Computed values

We ran optB86b-vdW on neutral antisite silicon on the chromium sublattice (Si$_\text{Cr}$) (site 2 of 2) in Cr$_{5}$MnSi$_{2}$ in P-4m2 (32-atom cell, from the pure elements) (remark: doubtful: it includes the strain energy of another functional's geometry) and found that its energy of formation is 0.95 eV.